DFT results

Task: estimate the r²SCAN result for Hf2Ti2O (P4/mmm, tetragonal) (remark: without LO-TO splitting).
Answer: highest optical phonon frequency at Γ 471 cm⁻¹

Task: estimate the WC result for Ca2MgNSb (P4/mmm, tetragonal) (remark: without LO-TO splitting).
Answer: highest optical phonon frequency at Γ 448 cm⁻¹

Q: What does GGA-PBEsol give for TaWB (Cmcm, orthorhombic) (remark: without LO-TO splitting)?
A: The highest optical phonon frequency at Γ is 621 cm⁻¹.

Task: estimate the vdW-DF-cx result for Cu2Al3 (P-3m1, trigonal) (+2% strain applied along the [11-20] axis) (remark: without LO-TO splitting).
Answer: highest optical phonon frequency at Γ 360 cm⁻¹

Task: estimate the GGA-PBEsol result for B2Al3P2As3 (R3m) (remark: without LO-TO splitting).
Answer: highest optical phonon frequency at Γ 733 cm⁻¹

Q: What does GGA-PBEsol give for KLiCdO2 (C2/m, monoclinic) (remark: without LO-TO splitting)?
A: The highest optical phonon frequency at Γ is 508 cm⁻¹.

Q: What does GGA-PBEsol give for Sc6Al2NO (Fm-3m, cubic) (remark: without LO-TO splitting)?
A: The highest optical phonon frequency at Γ is 535 cm⁻¹.

Task: estimate the MACE-MPA-0 (machine-learned potential) result for NiAuAgIn2 (P3m1, trigonal) (remark: without LO-TO splitting).
Answer: highest optical phonon frequency at Γ 180 cm⁻¹